First-principles data

Q: What does r2SCAN meta-GGA give for ZrB [Pnma]?
A: The density of states at the Fermi energy is 0.58 per eV per atom.